Simulation summary

PBE0-D3(BJ)//ωB97X-D3(BJ) gives the gas-phase dissociative electron attachment e⁻ + IrCp(CO)(OH2) → IrCp(OH2)⁻ (as loosely held pieces) + CO (remark: not checked against measurements) a thermochemical threshold energy at 0 K of 2.32 eV.
r2SCAN+rVV10 predicts that P42/nmc tetragonal HfO₂ containing 6.25% indium and 6.25% tantalum on the metal sites (stress-free, one quasi-random Hf28In2Ta2O64 cell) (remark: the tetragonal cell is distorted, and is tetragonal only on average) has an effective coordination number of In of 5.8, a mean bond length of In of 2.170 Å, an effective coordination number of Hf of 6.5, a mean bond length of Hf of 2.131 Å, an effective coordination number of Ta of 5.1 and a mean bond length of Ta of 1.967 Å.
r2SCAN+rVV10 predicts that an adsorbed F monomer on clean W₂N(001) in the tetragonal β-Mo₂N-type phase (remark: not checked against measurements; the slab's magnetism may be an artefact; the surface is metastable, as it has a lower form) has an adsorption energy from the free atom (negative if bound) of -5.654 eV.
HSE06 hybrid DFT predicts that intralayer Zr interstitial in free-standing monolayer 1T-ZrSe₂ (remark: a further charge may be stable) has a most stable charge with Fermi level in mid gap of 2 e, a highest stable charge of 2 e and a lowest stable charge of 0.00 e.
optB88-vdW//rev-vdW-DF2 predicts that CHNH₂(a) → CHNH(a) + H(a) on NiAl(110)-Al/Ni (remark: not checked against measurements) has a reaction energy (each species adsorbed separately) of -0.17 eV.
ωB97M-V//ωB97X-D3(BJ) gives the GeHI + I⁻ channel of DEA to gaseous GeHI₂ (remark: not checked against measurements) a thermochemical threshold energy at 0 K of -1.62 eV.
LC-ωPBE-D3(BJ)/SMD//B3LYP-D4 with no outer waters predicts that the aqueous conversion of [Ce(H2PO4)(H2O)7]²⁺ (square antiprismatic, doublet, ligand bound by 1 phosphoryl O, protonated at phosphoryl O ×2) to [Ce(H2PO4)(H2O)6]²⁺ (capped trigonal prismatic, doublet, ligand bound by 1 phosphoryl O, protonated at phosphoryl O ×2) (balanced by liquid water; ligand, in any protonation state: phosphate) (remark: not checked against measurements) has a standard Gibbs energy change at 25 °C of -1.3 kJ/mol.
PBEsol on r2SCAN geometries gives an interstitial Mg impurity in carbon-doped silicon oxide (SiCOH) with 2 CH3 per 3 Si (charge +1, Fermi level at mid-gap, mean over cells' lowest sites) (remark: not checked against measurements; the glass is a bond-switching model) a solution energy (against bulk Mg) of 1.02 eV and a solution energy (against a free Mg atom) of -0.70 eV.
ωB97M-V//ωB97X-D3(BJ) gives C₂F₃Cl⁺ → CFClCF⁺ + F (gas phase) (parent molecule: chlorotrifluoroethylene) (remark: not checked against measurements; a ground state's spin is unsure) a dissociation energy at 0 K of 5.59 eV.
dielectric-dependent range-separated hybrid r2SCAN predicts that Se site substituted by OH in free-standing 2D 1T-PtSe₂ has a highest stable charge of 1 e and a lowest stable charge of -1 e.
PBE0-D3(BJ) predicts that gaseous CoI (remark: spin-orbit coupling is treated only roughly) has an energy of the broken-symmetry singlet relative to the triplet of 73.9 kJ/mol.
r2SCAN meta-GGA predicts that gallium nitride (P6₃mc, No. 186) (wurtzite structure, in compression along [2-1-10], other stresses relaxed) (remark: on a k-mesh that may miss the band edges) has a calculated band gap (at 0% compressive strain) of 2.31 eV, a calculated band gap (at 0.8% compressive strain) of 2.29 eV, a calculated band gap (at 2% compressive strain) of 2.25 eV, a calculated band gap (at 4% compressive strain) of 2.17 eV, a calculated band gap (at 6% compressive strain) of 2.05 eV and a calculated band gap (at 8% compressive strain) of 1.90 eV.
ωB97M-V//ωB97X-D3(BJ) gives the gas-phase dissociation GaMe(tBu)⁻ → Ga(tBu) + CH3⁻ (remark: not checked against measurements) a dissociation energy at 0 K of 2.51 eV.
HSE06-D3(BJ)//r2SCAN+rVV10 predicts that the etch step (*O)3SiF + HF(g) + H2O(g) → (*O)2SiF2 + *OH + H2O(g) (HF breaking the Si-O back bond, with H2O as the proton's relay) on fluorine-covered α-cristobalite SiO₂(101) at 4.9 F atoms/nm² (1.63 nm² cell) (remark: not checked against measurements; a better way to the gas may need less) has a desorption energy of the gaseous product of 0.59 eV.
r2SCAN meta-GGA predicts that an O atom (bonded to 2 In and 1 Ga; 3.21 Å from the defect) at interstitial H (charge -1; as H on metal; nearest metals Ga at 1.7 Å, Zn at 1.8 Å, Zn at 2.6 Å, In at 3.0 Å and Ga at 3.1 Å) in a-InGaZnO₄ obtained at a quenching rate of 270 K ps⁻¹ (remark: such values missed their lab check; a learned potential made the glass; usually not the lowest form at this charge) has a quadrupole coupling C_Q of ¹⁷O of 5.14 MHz and a field-gradient asymmetry η of 0.82.
rev-vdW-DF2 with HSE06 band edges gives Ru on Ti's site in rutile TiO2 (P42/mnm) (with the pure elements as reservoirs) (remark: not checked against measurements) a formation energy with Fermi level in mid gap of 6.70 eV and a most stable charge with Fermi level in mid gap of 0.00 e.
HSE06 hybrid DFT gives a vanadium substitutional on In in c-indium oxide (on the In site with 6 O neighbours at a mean 2.19 Å, net spin 0 μB at charge +2 and 1 μB at charge +1) (remark: the host also self-traps holes; such energies were too low in their lab check) a vertical emission energy if radiative (hole capture at charge +1) of 0.55 eV.
r2SCAN + transition-state theory gives interstitial hydrogen in amorphous indium gallium zinc oxide (In:Ga:Zn = 4:2:3) (168-atom sample no. 3) (remark: a learned potential made the glass; the activation energy is too high, to judge by measurements; corrected for the glass's own relaxation) a log10 of the defect's diffusivity in cm²/s (charge +1, at 100 °C) of -18.1, a log10 of the defect's diffusivity in cm²/s (charge +1, at 200 °C) of -14.5, a log10 of the defect's diffusivity in cm²/s (charge +1, at 300 °C) of -12.1 and a log10 of the defect's diffusivity in cm²/s (charge +1, at 400 °C) of -10.4.
transition-state theory on r2SCAN+rVV10 predicts that the reaction C4H7O2* + H* → nPrCOOH at a full inhibitor layer of butanoic acid (bound by nPrCOOH + OH* → C4H7O2* + H2O; 4.5 per nm²) on amorphous Al₂O₃ with 7.2 OH/nm² (1.11 nm² cell) (remark: this method missed its lab check on layers' densities and losses; one patch of a glass that a learned potential made; other bonds change too; the loss may only thin the layer; the slab has a lower form) has a log10 of the net rate per site in s⁻¹, ignoring competing reactions (150 °C) of -7.9, a log10 of the net rate per site in s⁻¹, ignoring competing reactions (250 °C) of -2.6, a log10 of the net rate per site in s⁻¹, ignoring competing reactions (350 °C) of 0.9 and a log10 of the net rate per site in s⁻¹, ignoring competing reactions (450 °C) of 3.4.
HSE06 hybrid DFT gives Bi on S's site in free-standing monolayer 2H-WS2 (remark: such sites, shapes and spins missed their lab check) a net spin moment (charge +1) of 2 μB, a distance from the Bi atom to its nearest neighbour, W (charge +1) of 2.94 Å, a Bader charge of the Bi atom (charge +1) of 0.48 e, a net spin moment (charge 0) of 1 μB, a distance from the Bi atom to its nearest neighbour, W (charge 0) of 2.85 Å and a Bader charge of the Bi atom (charge 0) of 0.32 e.
PBEsol + Landauer transport gives B substituting for Si at the (110) twin boundary in MnP-type NiSi (1.47 solute atoms per nm²) (remark: the same calculation in r2SCAN missed its lab check on pure metals' clean boundaries; may not be converged) a specific resistance added to the clean boundary's of 0.020 fΩ m², a specific resistance of 1.16 fΩ m², a mean electron reflection probability of 41.8 % and a Landauer conductance per area of 0.3590 ×10¹⁵ S/m².
r2SCAN meta-GGA predicts that the 15 non-hydroxyl O atoms (those within 4 Å of the defect) at an O vacancy holding two H (charge +2; as one H on metal and a hydroxyl; the missing O was bonded to 1 In, 1 Ga and 1 Zn; nearest metals Ga at 2.1 Å, Zn at 2.5 Å, In at 2.7 Å, Zn at 3.3 Å and Ga at 3.5 Å) in amorphous oxide with a metal composition of In:Ga:Zn = 1:3:6 (remark: not checked against measurements; a learned potential made the glass; without the cell's charged background, about 0.2 eV higher per unit of positive charge) has a mean initial-state O 1s binding-energy shift (relative to the same atoms without the defect) of 0.20 eV.
rev-vdW-DF2//r2SCAN+rVV10 predicts that the reaction Sn(CH3)2* + F* + Al(CH3)3(g) → Sn(CH3)3* + AlF(CH3)2(g) at a top Sn atom (originally bonded to 6 F) on SnF₄(001) (1.65 nm² cell) (remark: not checked against measurements; a state may be metastable) has a reaction energy of the ligand's uptake of -0.96 eV.
r2SCAN-D4//ωB97X-D3(BJ) predicts that gaseous SiH2(CO) (name: carbonyldihydridosilicon) (remark: not checked against measurements) has a vertical ionization energy of 8.95 eV, an adiabatic ionization energy of 8.45 eV, an adiabatic electron affinity of 0.65 eV and an anion vertical detachment energy of 1.39 eV.
r2SCAN meta-GGA predicts that a Ge dangling bond with three Ge back-bonds in the near-interface region of Ge(001) covered by GeO₂ (1.5 Å into the Ge from interface 2, total charge +1, reaction: Ge-H → bare Ge + H in a nearby bond) (remark: one path at one site in one model; more than one step, with one saddle converged; a carrier stays in the bands, so the reacting atoms have another charge; not checked against measurements) has a forward barrier of 1.66 eV.
RPBE on rescaled PBEsol geometries predicts that a free-standing 0.2 nm thick (111) film of Co (Fm-3m) (1 atomic layer) has a largest atomic magnetic moment of 2.01 μB and a net sum of the atomic magnetic moments (per 1-atom cell) of 2.01 μB.
r2SCAN meta-GGA predicts that layered hexagonal (held flat) Al0.67Sc0.33N with La on 8.33% of the cation sites (stress-free, one quasi-random Al28Sc16La4N48 cell) (remark: not checked against measurements) has an energy relative to the wurtzite phase of 157.9 meV per formula unit.
r2SCAN meta-GGA predicts that SiGe (F-43m) with N on 6.25% of the Si sites (1.5×10²¹ cm⁻³) (ordered alloy, periodic array of neutral dopants, at the undoped r2SCAN lattice, no spin-orbit coupling) (remark: not checked against measurements) has a shift of the valence band edge on doping (aligned at the host's cores) of -0.107 eV, a spectral weight kept by the valence band edge of 88 % and a share of the valence band edge on N of 3.7 %.
r2SCAN-D4//ωB97X-D3(BJ) gives the gas-phase dissociative electron attachment e⁻ + Ir(MeCp)(cod) → Ir(MeCp)⁻ + cod (cod: 1,5-cyclooctadiene) (remark: not checked against measurements) a thermochemical threshold energy at 0 K of 4.12 eV.
r2SCAN ΔSCF on HSE06 geometries predicts that an O atom (bonded to 4 Zn at 1.93 to 2.28 Å; 1.4 Å into the amorphous InGaZn4O7 from the interface) in a stack of a-Al₂O₃-coated a-InGaZn₄O₇ (remark: atoms' shifts narrowly missed their lab check; one small model of the interface) has a core-level O 1s binding-energy shift (relative to the mean line inside the amorphous InGaZn4O7) of -0.40 eV.
r2SCAN+rVV10 gives the reaction AsH2C(CH3)3(g) → AsHC(CH3)3* + H* (dissociative adsorption; AsHC(CH3)3 goes to the Al atom and H to the As atom) at two bonded surface atoms (bare Al and bare As) on AlAs(110) surface without adsorbates (1.36 nm² cell) a As-Al distance at the transition state (a bond that the reaction forms) of 2.47 Å, a H-As distance at the transition state (a bond that the reaction forms) of 1.75 Å, a As-H distance at the transition state (a bond that the reaction breaks) of 1.90 Å and a lower bound on the transition state's imaginary frequency of 649 cm-1.
r2SCAN meta-GGA gives wurtzite GaN with Sc on 16.7% of the cation sites ((0001) film at +2% biaxial strain, one quasi-random Ga40Sc8N48 cell) (remark: the same calculation in r2SCAN+rVV10 missed its lab check) an optical permittivity perpendicular to c of 5.71 and an optical permittivity along c of 5.78.